Computed values

PET-OMAD-S (machine-learned potential) run on AuSbTe [C2/c] (remark: doubtful: it relaxed to a cell whose proportions differ from the given one's by over 8%) finished: shear modulus (Hill average) = 22.16 GPa, Young's modulus (Hill average) = 55.61 GPa, Poisson's ratio (Hill average) = 0.255, longitudinal speed of sound in a polycrystal = 2.649 km/s, transverse speed of sound in a polycrystal = 1.519 km/s, elastic Debye temperature = 170.2 K